DFT results

Compound & Symmetry & Theory & Remark & Mixing energy relative to Sr$_2$Si$_3$ and Ba$_2$Si$_3$ in the Cmcm structure [meV/atom] \\
\hline
ordered Ba$_{1.5}$Sr$_{0.5}$Si$_3$ & #38 & GAM & doubtful: it includes the strain energy of another functional's geometry & 2.274 \\
BaSrSi$_3$ & #38 & PET-OMat-S (machine-learned potential) & doubtful: the cell and its end members may not have kept one structure & 8.145 \\